Calculated properties

Task: estimate the r2SCAN result for an extra Rh atom in hydrogenated amorphous silicon nitride (SiN:H) with 20% H (charge +1, mean over cells) (remark: not checked against measurements; the glass is a bond-switching model; a lower path may be missing; a saddle is unconfirmed).
Answer: Em for migration 10 Å away from the lowest-energy site 3.10 eV

Task: estimate the r2SCAN result for interstitial Na in amorphous La2O3 (charge state +1, averaged over cells) (remark: not checked against measurements; a learned potential made the glass; a lower path may be missing).
Answer: Em for migration 10 Å away from the lowest-energy site 2.72 eV

Task: estimate the PBEsol on r2SCAN geometries result for interstitial La in amorphous Al2O3 (charge state +3, averaged over cells) (remark: not checked against measurements; a learned potential made the glass; a lower path may be missing).
Answer: Em for migration 10 Å away from the lowest-energy site 4.84 eV

Task: estimate the HSE06 on r2SCAN geometries result for one excess Cd atom in hydrogenated a-SiN at 20 at.% H (charge state 0, averaged over cells) (remark: not checked against measurements; the glass is a bond-switching model; a lower path may be missing).
Answer: Em for migration 10 Å away from the lowest-energy site 2.69 eV

Task: estimate the DD-PBE0 on r2SCAN geometries result for K interstitial in amorphous SiOCN with an H content of 11% (charge state +1, averaged over cells) (remark: not checked against measurements; the glass is a bond-switching model).
Answer: Em for migration 10 Å away from the lowest-energy site 1.06 eV

Task: estimate the PBEsol on r2SCAN geometries result for an excess La atom dissolved in OSG (SiCOH) with 1 methyl : 3 Si (charge state +1, averaged over cells) (remark: not checked against measurements; the glass is a bond-switching model; a lower path may be missing).
Answer: Em for migration 10 Å away from the lowest-energy site 2.92 eV

Task: estimate the PBEsol on r2SCAN geometries result for an extra Co atom in fluorosilicate glass (SiOF) with 7% F (charge +1, mean over cells) (remark: not checked against measurements; the glass is a bond-switching model).
Answer: Em for migration 10 Å away from the lowest-energy site 0.61 eV

Q: What does HSE06 on r2SCAN geometries give for one excess Rb atom in hydrogenated a-SiN at 20 at.% H (charge state +1, averaged over cells) (remark: not checked against measurements; the glass is a bond-switching model; the guest binds to a flaw of the glass in some cells; a lower path may be missing)?
A: The Em for migration 10 Å away from the lowest-energy site is 2.55 eV.

Q: What does DD-PBE0 on r2SCAN geometries give for interstitial Co in amorphous HfSiO4 (charge state 0, averaged over cells) (remark: not checked against measurements; a learned potential made the glass; charge or spin leaves the guest in some cells; an electronic state is unsure)?
A: The Em for migration 10 Å away from the lowest-energy site is 1.23 eV.

Task: estimate the DD-PBE0 on r2SCAN geometries result for interstitial Li in amorphous Y2Si2O7 (charge state +1, averaged over cells) (remark: not checked against measurements; a learned potential made the glass).
Answer: Em for migration 10 Å away from the lowest-energy site 1.49 eV

Q: What does PBEsol on r2SCAN geometries give for Li interstitial in amorphous SiBCN with an H content of 8% (charge state +1, averaged over cells) (remark: not checked against measurements; the glass is a bond-switching model; the guest binds to a flaw of the glass in some cells)?
A: The Em for migration 10 Å away from the lowest-energy site is 1.16 eV.

Task: estimate the HSE06 on r2SCAN geometries result for interstitial K in amorphous InGaZnO4 (charge state +1, averaged over cells) (remark: not checked against measurements; a learned potential made the glass; a lower path may be missing).
Answer: Em for migration 10 Å away from the lowest-energy site 3.09 eV